First-principles data

According to r2SCAN meta-GGA, monoclinic HfLu2O5 (space group No. 15) (in the Lu2TiO5 lattice) (remark: without LO-TO splitting) has a highest Γ-point phonon frequency of 803 cm⁻¹. At the HSE06 hybrid DFT level, cubic Ba3La (space group No. 221) (remark: doubtful) shows a mean density of states in a window of roughly ±0.2 eV centred on EF of 1.788 states/eV per atom. According to GGA-PBEsol, CdAlSbSe (space group R3m) has a C13 of 32.38 GPa, a C33 of 95.98 GPa, a C44 of 19.14 GPa, a Hill-averaged Poisson ratio of 0.312, a vL (polycrystal) of 4.069 km s⁻¹ and an isotropic aggregate VS of 2.125 km s⁻¹. According to AM05, tetragonal KMg4P3 (space group No. 123) has a me* of 0.38 m_0. According to r2SCAN meta-GGA, tetragonal Nb2Pt (space group No. 140) (under 12 GPa) has a volume change of -4.768 %. According to rev-vdW-DF2, Rb2PdOSe (space group Imm2) has a computed smallest direct gap of 1.296 eV. At the BEEF-vdW level, rhombohedral Pb2Si3 (space group No. 166) (in the Sn2Si3 lattice) shows a computed band-gap energy of 0.0 eV. According to GAM, CaN2 (space group I4/mmm) has a bulk resistivity × MFP, basal plane of 14.52 10⁻¹⁶ Ω m² and a ρ0λ along c of 6.875 10⁻¹⁶ Ω m². According to PET-OMat-S (machine-learned potential), CuScSe2 (space group P4/mmm) (remark: without LO-TO splitting) has a highest Γ-point phonon frequency of 233 cm⁻¹. According to AM05, rhombohedral BIn3NSb3 (space group No. 160) has a volume per atom of 25 A^3/atom. At the DFT-LDA level, tetragonal Al4As2BiN (space group No. 82) shows a C33 of 114.7 GPa, a C44 of 56.90 GPa, a Hill-averaged Poisson ratio of 0.280, a vL (polycrystal) of 5.295 km s⁻¹, an isotropic aggregate VS of 2.929 km s⁻¹ and a Debye characteristic temperature from elastic data of 357.7 K. According to PET-OMAD-S (machine-learned potential), BAl3AsSb3 (space group R3m) has a lowest zone-centre optic mode frequency (negative when imaginary) of 44.92 cm⁻¹. According to DSH, cubic ordered MgS0.25Se0.75 (space group No. 221) (under uniaxial strain of +1.6% in the [110] direction) has a computed smallest direct gap of 2.958 eV. At the r²SCAN+rVV10 level, tetragonal Cu2Ni (space group No. 139) shows a volume per atom of 11 A^3/atom. According to MACE-MPA-0 (machine-learned potential), Ti2AuNi3Al2 (space group P-4m2) has a bulk modulus B of 154 GPa. According to r²SCANh, rhombohedral ordered CaS0.5Se0.5 (space group No. 166) ((0001) biaxial strain, ε = -1.5%) has a computed band-gap energy of 3.1 eV.